GW (G₀W₀@PBE) run on CsBa2AsCl2 (No. 187) finished: calculated minimum vertical band gap = 1.777 eV
DFT (PBEsol) run on Ru3Sb4 (C2/m), +2.25% uniaxial strain along [010], other dimensions held finished: average distance from each atom to its closest neighbor = 2.648 Å, minimum distance from Sb to its nearest neighbors = 2.599 Å, distance from Sb to its farthest first-shell neighbor = 2.820 Å
WC run on NbSnS2Se2, sheet finished: calculated Eg = 0.00 eV
HSE06 hybrid DFT run on CdBeSeTe (No. 156) finished: calculated minimum vertical band gap = 2.087 eV